Computed values

Formula & Symmetry & Theory & Result \\
\hline
Ba$_{3}$EuIr$_{2}$O$_{9}$ & C2/c, No. 15 & r2SCAN meta-GGA & N(E$_{F}$) including spin-orbit coupling 0.38 per eV per atom \\
Cu$_{2}$F$_{6}$Rb$_{3}$ & I4/mmm, No. 139 & HSE06 hybrid DFT & maximum magnitude of the atomic-sphere moment μ(Cu) 0.43 μ_B \\
potassium chlorite & Cmcm, No. 63 & r2SCAN meta-GGA & potassium electric field gradient (V$_{zz}$) 1.00 ×10²¹ V/m²; K-site field-gradient asymmetry parameter 0.44; unsigned quadrupole coupling constant (QCC) of K 1.46 MHz; highest K NQR frequency 0.755 MHz; chlorine electric field gradient (V$_{zz}$) -50.3 ×10²¹ V/m²; Cl-site field-gradient asymmetry parameter 0.48 \\
Ba3AgF7 & Cmcm & r2SCAN meta-GGA & mean atoms-in-molecules (AIM) basin volume for Ag 18.7 Å3; mean atoms-in-molecules (AIM) basin volume for Ba 23.6 Å3; mean atoms-in-molecules (AIM) basin volume for F 15.0 Å3 \\